{"compound": "MnCo2InN", "space_group": "P4/mmm", "method": "r2SCAN", "remark": "doubtful", "E_f [eV/atom]": -0.14}